DFT results

| compound | case | theory | remark | direct nonradiative multiphonon electron capture cross section at T = 300 K, initial charge state 0 [cm²] | direct nonradiative multiphonon electron capture cross section at T = 150 K, initial charge state 0 [cm²] | direct nonradiative multiphonon electron capture cross section at T = 450 K, initial charge state 0 [cm²] | electron trapping coefficient at 300 K via direct multiphonon emission, trap charge state 0 prior to capture [cm³/s] | thermal activation energy of σn near 300 K, electron capture at q = 0 [eV] |
|---|---|---|---|---|---|---|---|---|
| 4H-silicon carbide | nearest-neighbor C_{Si}–F_{i} pair, on the hexagonal site of Si, net spin 1 μB at charge 0 and 0 μB at charge -1, in a metastable form at charge -1 | HSE06 + one-dimensional multiphonon theory | one charge is never the lowest (negative U); the pair isn't bound at some charges; such values missed their lab check badly, and real capture can be far faster | 1.1e-15 | 1.3e-15 | 9.4e-16 | 2.1e-08 | -0.01 |